Calculated properties

According to HSEsol, lead bromide iodide (Pnma) has a calculated Eg^dir of 3.40 eV, a D_calc of 6.93 g/cm3 and an energy above the convex hull of competing phases of 9 meV per atom.